hexagonal ordered Mo0.75W0.25O2 (P-6m2, no. 187) by PET-OMAD-S+D3(BJ) (machine-learned potential) -> K0 100 GPa
GaScO3 (R-3) by MACE-MPA-0+D3(BJ) (machine-learned potential) -> K0 189 GPa
triclinic Hf2ZrSnO8 (P1, no. 1) by MACE-MPA-0 (machine-learned potential) -> K0 190 GPa
MgCd2Se2S (P21) by MACE-MPA-0 (machine-learned potential) -> K0 44 GPa
monoclinic Sn2SiGe3 (Cm, no. 8) by GGA-PBE -> K0 53 GPa
HfPtSSe3 (Cm) by PBE+D3(BJ) -> K0 44 GPa
trigonal MoCrS2Se2 (P3m1, no. 156) by MACE-MPA-0+D3(BJ) (machine-learned potential) -> K0 49 GPa
triclinic ordered Sr1.5Ca0.5ZnWO6 (P1, no. 1) by PET-OMAD-S (machine-learned potential) -> K0 143 GPa
monoclinic ordered Si0.5Ge0.125Sn0.375 (P2, no. 3) by GFN1-xTB (tight binding) (remark: doubtful: this method may have relaxed the cell to another structure than the given one) -> K0 69 GPa
monoclinic YScAlN3 (C2/c, no. 15) by PET-OMat-S (machine-learned potential) -> K0 180 GPa
BaSr (Pm-3m) by PET-OMAD-S (machine-learned potential) -> K0 10 GPa
Au3AgCu2Sn2 (Pm) by PET-OMAD-S (machine-learned potential) -> K0 102 GPa
CdHgSTe (Pmm2) by GGA-PBEsol -> K0 50 GPa
cubic ordered GaAs0.75P0.25 (P-43m, no. 215) by GGA-PBEsol -> K0 73 GPa
tetragonal ordered CsSn0.5Ge0.5Cl3 (P4/mmm, no. 123) by PET-OMat-S (machine-learned potential) -> K0 24 GPa
trigonal Mg3Si2GeN3P3 (P31m, no. 157) by GGA-PBEsol -> K0 87 GPa